Calculated properties

At the RPBE ΔSCF on r2SCAN+rVV10 geometries level, an F atom (bonded to Ta) of intact adsorbed TaF5 on pristine TiN(100) (0.86 nm⁻² coverage) (remark: its lab check passed, but had no case like this) shows a F 1s binding energy (referenced to the Fermi level, calibrated to one measured line) of 684.87 eV.